Calculated properties

## Si0.21875Ge0.6875Sn0.09375/Ge heterostructure, coherently strained to (001)-oriented Ge
HSE06+SOC results
conduction band lineup (second layer measured from the first layer): -0.043 eV
valence band lineup (first layer measured from the second layer): 0.005 eV
theoretical band gap of the first layer: 0.753 eV
theoretical band gap of the second layer: 0.716 eV